[LDA] polar Pca2₁ phase of ZrO2 doped with N on 3.12% of anion sites and compensated by vacancies on 1.56% of O sites, (001) film at +2% biaxial strain, Zr32O61N2 cell, lowest unconstrained path found for polarization reversal in 32 formula units (remark: not checked against measurements; the path passes a structure below both polar states): switching barrier = 22.2 meV per formula unit
[GGA-PBEsol] GaN in the flat-layer P6_3/mmc-type hexagonal structure (planarity imposed), with Zn on 6.25% and W on 2.08% of cation sites, zero pressure, one Ga44Zn3WN48 SQS (remark: not checked against measurements): energy relative to the wurtzite phase = 408.4 meV per formula unit
[r²SCAN on HSE06 geometries] ZrSiO4 (I41/amd), vacancy–fluorine defect pair (Vac_O–F_O), charge 0, spin 1/2, about Cs symmetry, nucleus: F with 2 Zr at 2.09 to 2.28 Å and 1 Si at 2.33 Å, part of the defect, 2.33 Å from the atom with the most spin (remark: this charge is never the stable one): net spin on the atom (in its Voronoi cell) = 0.054 electrons
[TASK] O vacancy near the interface between amorphous Al2O3 and bixbyite In2O3(001), Al2O3 on top, distance into bixbyite In2O3 from interface 2: 7.2 Å, site with 4 In bonds (remark: one site in one model; the same calculation in HSE06 missed its lab check): effective correlation energy U (charge +1) = -0.06 eV
[r²SCAN] beta-Si3N4 (P63/m), technetium replacing silicon (Tc_Si), M_tot = 2 μ_B at q = +1, M_tot = 1 μ_B at q = 0 (remark: such values missed their lab check): emission width at 0 K (electron capture at charge +1) = 0.49 eV, emission width at 0 K (hole capture at charge 0) = 0.49 eV
[r²SCAN on r²SCAN+rVV10 geometries] Ni(111) (clean surface), surface Ni atom (bonded to 9 Ni, and to N of the adsorbate; 0.1 Å above the adsorbate-free surface's top heavy atom; one of 2 alike) beside the adsorbed product of the step N2H4 → NHNH2* + H* (N2H4 dissociates at a bond to H), areal coverage of 1.20 per square nanometer (remark: the product may have lower forms): Bader charge of Ni (ground state) = 0.17 e, Bader charge of Ni (with the core hole, counting its charge) = 0.28 e, local spin moment of Ni (ground state) = 0.77 μB, local spin moment of Ni (with the core hole) = -0.03 μB
[r²SCAN] zinc blende SiGe, vacancy–boron defect pair (Vac_Si–B_Si), an ordered alloy, charge 0, Cs symmetry, local vibrational mode: the highest of 3 (remark: the cell may be too small; may depend on the cell's size and k-points): isotope shift of the harmonic wavenumber (¹⁰B in place of ¹¹B at the defect's B) = 25.6 cm-1
[PBE0-D3(BJ) on r²SCAN+rVV10 geometries] CH2-bridged OSG (SiCOH) with CH2 at 25% of the bridging sites (modeled as Si32C16O48H32), reaction Si-C + HBr → Si-Br + H-C of one molecule with one Si-C bond, representative scissile bond of 1.84 Å, attacked Si center bearing 3 O and 1 C, departing C bearing 2 H and 2 Si, angled 110°, 110° and 110° from that bond (remark: the same calculation in r2SCAN+rVV10 missed its lab check on reaction energies; the glass is a bond-switching model): reaction energy (from the free gas and the empty glass, negative if favourable) = 0.39 eV